- amorphous Si3N4 film surface with NH2 and NH site densities of 4.3 and 4.3 nm⁻², respectively, reaction N-H* + MoO2Cl2 → N-MoO2Cl* + HCl at a full inhibitor layer of butyltrihydroxysilane (bound by Si(nBu)(OH)3 + NH2* → SiC4H11O3* + NH3; 3.4 per nm²), less one molecule per cell,, 1.16 nm² supercell, gas pressure 10 Pa: transition-state theory on HSE06-D3(BJ)//r2SCAN+rVV10 (remark: not checked against measurements; an unconfirmed saddle; its edge-sharing tetrahedra may be unusually reactive; one patch of a glass that a learned potential made; the reference layer relaxed to a lower form; the slab has a lower form; with estimated vibrations) Arrhenius Ea of the reaction from the adsorbed state at 400 °C 0.31 eV, log10(k/s⁻¹) from the adsorbed state at 400 °C 10.9, log10 of the reactive sticking coefficient at 400 °C -0.5
- the reaction Mo((CH3)3CN)2Cl2(g) + 2 AlH3(N(CH3)3)(g) → Mo(s) + 2 AlCl(g) + 3/2 CH3C(CH2)CH3(g) + 2 N(CH3)3(g) + 2 HCN(g) + 5 H2(g): rev-vdW-DF2 (remark: this method missed its lab check, putting depositions too far uphill) ΔE_elec of reaction 6.85 eV, Gibbs reaction energy at 200 °C, all gases at 1 bar each -0.42 eV, Gibbs reaction energy at 300 °C, all gases at 1 bar each -1.74 eV, Gibbs reaction energy at 400 °C, all gases at 1 bar each -3.07 eV
- orthorhombic Ni2Si, (101) single crystal, in-plane transport perpendicular to [010], fully diffuse surface scattering (p = 0): r2SCAN + a Boltzmann size-effect model (remark: not checked against measurements; its bulk resistivity comes from a calculation that missed its lab check) resistivity at 295 K for a film thickness of 5 nm 32.8 micro-ohm cm, resistivity at 295 K for a film thickness of 10 nm 25.9 micro-ohm cm, resistivity at 295 K for a film thickness of 20 nm 22.4 micro-ohm cm
- wurtzite AlN with 8.33% Lu on the cation sublattice, (0001)-oriented film at -3% biaxial strain, single Al44Lu4N48 special quasirandom structure, monodomain: r2SCAN+rVV10 (remark: not checked against measurements) piezoelectric stress constant e33 1.08 C m⁻², piezoelectric stress constant e31 -0.76 C m⁻², piezoelectric stress constant e15 -0.54 C m⁻², effective piezoelectric stress coefficient e31,f of a clamped film -1.09 C m⁻²
- lone aluminum adatom on Al(110): transition-state theory on RPBE with r2SCAN+rVV10's prefactor (remark: the same calculation in r2SCAN+rVV10 missed its lab check on barriers) rate constant k_hop(25 °C) per path, second easiest direction 0.13 s⁻¹, rate constant k_hop(100 °C) per path, second easiest direction 69 s⁻¹, rate constant k_hop(250 °C) per path, second easiest direction 85000 s⁻¹, rate constant k_hop(400 °C) per path, second easiest direction 4.4e+06 s⁻¹
- one hydrogen atom at an oxygen vacancy site in a-InGaZnO4 (cooling rate of 3 K/ps), q = +1, H–Ga = 1.68 Å, H–Zn = 1.76 Å, nearest O at 2.63 Å from H: r²SCAN (remark: a learned potential made the glass; this method's wavenumbers just missed their lab check) frequency of the highest harmonic H mode 1480 1/cm, H Bader charge -0.48 e
- BCl2/Cu(111): rev-vdW-DF2 net Bader charge of the adsorbate -0.25 e, ΔΦ upon adsorption (1 adsorbate per 0.9 nm²) 0.08 eV, highest unscaled harmonic adsorbate frequency ω_max 695 1/cm
- gaseous PdF3⁺, singlet, cation of: palladium trifluoride: PBE0-D3(BJ)//ωB97X-D3(BJ) (remark: a ground state's spin is unsure) electronic energy of the triplet state with respect to the singlet state -0.28 eV
- amorphous SiO2 with 4.1 OH/nm², (cyclopentadienyl)tris(dimethylamido)hafnium adsorbed on a full inhibitor layer of benzotriazole (bound by benzotriazole + OH* → C6H4N3* + H2O; 2.1 per nm²), surface cell area 1.45 nm²: rev-vdW-DF2//r2SCAN+rVV10 (remark: not checked against measurements; one patch of a glass that a learned potential made; the slab has a lower form) molecular adsorption energy (negative if bound) -0.91 eV
- decomposition SiCl4* → SiCl3* + Cl* over Si-terminated PtSi(011), indexed with b < a < c: optB88-vdW//rev-vdW-DF2 (remark: not checked against measurements) reaction energy with each species adsorbed separately -1.45 eV
- I adatom on free-standing monolayer 2H-WSe2: dielectric-dependent range-separated hybrid r2SCAN upper limit of the stable charge-state range 0.00 e, lowest thermodynamically stable charge state -1 e
- parallel bilayer of ZrSe2 on GaSe midway between AbbA BcA and AbbA CaB stacking, atomic planes listed from the bottom, A/B/C for anions, layers strained to share one in-plane unit cell: optB86b-vdW (remark: not checked against measurements; sensitive to the choice of valence shells) stacking energy relative to AbbA BcA 21.75 meV per unit cell, interlayer distance between facing atomic planes 3.226 Å
- Si2W (space group I4/mmm, No. 139), suspended (110)-oriented film, 1.82 nm in thickness,, 8-monolayer film, J ∥ [1-10], 300 K: RPBE on rescaled r2SCAN geometries (remark: not checked against measurements) Sharvin conductance per unit width with EF shifted by -0.2 eV 8.70 G₀/nm, Sharvin conductance per unit width with EF shifted by -0.1 eV 8.27 G₀/nm, Sharvin conductance per unit width with EF shifted by +0.1 eV 9.01 G₀/nm, Sharvin conductance per unit width with EF shifted by +0.2 eV 8.49 G₀/nm
- the reaction Mo(HCl)N* → MoN* + HCl* on Mo/N-terminated β-Mo2N(001): r2SCAN+rVV10//rev-vdW-DF2 (remark: this method puts whole depositions too far uphill) reaction energy with each species adsorbed separately 0.34 eV
- gas-phase dissociative electron attachment e⁻ + InH(NMe2) → InH + NMe2⁻: CCSD(T)//ωB97X-D3(BJ) (remark: not checked against measurements) 0 K thermochemical threshold energy 0.59 eV
- aqueous-phase deprotonation [Cu(NH2OH)(H2O)5]²⁺ → [Cu(NH2OH)(OH)(H2O)3]⁺ + H⁺ + H2O, ligand, in any protonation state: hydroxylamine: r2SCAN-D4/SMD//B3LYP-D4 with 12 explicit outer waters (remark: the same calculation in ωB97M-V/SMD missed its lab check; the method's mean absolute error on like measurements is 2.6 log units) acid dissociation constant (pKa) at 25 °C 2.3
- the first intermediate in the aqueous cleavage of the Hf-O bond of Hf(OH)3-OHf(OH)3 (a cluster model of HfO2) by HF2⁻, 1 further explicit water, etchant at 1 mol/L, a path on which the metal first binds the new group; at this point: with the bond whole and a new group other than water on the metal: ωB97M-V/SMD//B3LYP-D4 Wiberg bond order (WBO) of the hafnium–oxygen bond to the leaving group 0.93, q_IAO(central Hf) 1.82 e, IAO-derived partial atomic charge on the O being displaced -0.88 e, Wiberg bond index of the newly formed Hf–F bond 0.65
- amorphous Si3N4 with 4.3 NH2/nm² and 4.3 NH/nm² vs amorphous SiO2 with 4.1 OH/nm², initial uptake of (ethylcyclopentadienyl)(pyrrolyl)ruthenium with no inhibitor, P_prec = 10 Pa: transition-state theory on rev-vdW-DF2//r2SCAN+rVV10 (no better than guessing on published processes) (remark: this method missed its lab check on sticking probabilities; first steps on ideal surfaces, not a film's selectivity; one patch of a glass that a learned potential made; the limits are for a further step that takes 1 s or no time; the slab has a lower form; this approach missed its lab check on selectivity; uptake on SiO2 is rough) lower limit of log10 of the uptake rate on Si3N4 over that on SiO2 at 150 °C -17.1, upper-bound log10 uptake-rate ratio Si3N4/SiO2 at 150 °C -10.2
- gas-phase dissociative ionization e⁻ + Ti(vinyl)(OMe)3 → Ti(OMe)3⁺ + C2H3 + 2 e⁻: r2SCAN-D4//ωB97X-D3(BJ) (remark: not checked against measurements) 0 K thermochemical threshold energy 9.18 eV
- aqueous conversion of [Co(C2H6O7P2)(H2O)4]⁺ (octahedral, singlet, ligand bound by 2 phosphoryl O, protonated at alcohol O and phosphoryl O ×2) to [Co(C2H6O7P2)(H2O)5]⁺ (octahedral, singlet, ligand bound by 1 phosphoryl O, protonated at alcohol O and phosphoryl O ×2), balanced by liquid water; ligand, in any protonation state: 1-hydroxyethane-1,1-diphosphonate: ωB97M-V/SMD//B3LYP-D4 with no outer waters (remark: not checked against measurements) Gibbs energy change under standard-state conditions at 25 °C 31.0 kJ/mol
- ordered Sc0.125Al0.875N (space group Cm, No. 8), substitutional cobalt on the aluminum site, ordered alloy, Wyckoff position 2a, coordinated by 4 N at an average distance of 1.91 Å: r²SCAN Co–N nearest-neighbour bond length for charge -2 2.00 Å, distance of the Co atom from the lattice site, charge -2 0.22 Å
- clean GaAs(110) surface, reaction Al(CH3)3(g) → Al(CH3)2* + CH3* (dissociative adsorption; Al(CH3)2 goes to the As atom and CH3 to the Ga atom) at two bonded surface atoms (bare Ga and bare As), 1.35 nm² supercell: r2SCAN+rVV10 (remark: not checked against measurements) reactant adsorption energy (negative if bound) -1.23 eV, ΔE_rxn from the separated reactants to the product -1.31 eV
- H_i near the Al2O3/4H-SiC(0001) interface, 3.7 Å into the amorphous Al2O3 from interface 1, the Si face, (0001), of 4H-SiC against Al2O3, bonded to 1 O at charge +1, bonded to 2 Al at charge -1: HISS (remark: one site in one model; a metastable level in HSE06; its depth differs with its charge; the same calculation in HSE06 missed its lab check) E(0/-1) − EV in terms of the 4H-SiC valence band edge 0.75 eV
- Ca/Hf co-substituted wurtzite AlN with cation-site fractions of 8.33% Ca and 8.33% Hf, (0001) film, +1% epitaxial strain, one Al40Ca4Hf4N48 SQS supercell: r2SCAN+rVV10 mean qB(Al) 2.49 e, mean qB(Ca) 1.44 e, mean qB(Hf) 2.34 e, mean qB(N) -2.39 e